DFT results

C20H8S2 (space group P21/c), at 4 GPa by DSH -> calculated band-gap energy 3.22 eV
Ru3NiGa4 (space group R-3m) by SevenNet-l3i5 (machine-learned potential) -> lowest optical-branch frequency at the BZ center (negative for an imaginary mode) 84.67 cm^-1